DFT results

r2SCAN gives an YBe2N2Br(11-20) slab (P-6m2) (film thickness 9.4 Å) (remark: doubtful: the cells may differ in a second way, such as a distortion that only some of them made, so their differences needn't come from the stated change) a CBM depth below vacuum of 2.36 eV.
PBE gives MnSiO4 (Cmmm) a cell length a of 6.167 angstrom, a length of lattice vector b of 6.187 angstrom and a unit-cell parameter c of 2.754 angstrom.